Simulation summary

| Crystal | Symmetry | Method | Energy of formation [eV/atom] |
|---|---|---|---|
| YTaN₂ | R3̄m | r2SCAN meta-GGA | -1.56 |
| LiYRhSb | F-43m | PET-OMAD-S (machine-learned potential) | -0.84 |
| ScMo₂B₄ | Immm | r2SCAN meta-GGA | -0.71 |
| Cs₂ThCl₄IBr | Cm | r²SCAN+D3(BJ)+SOC | -2.39 |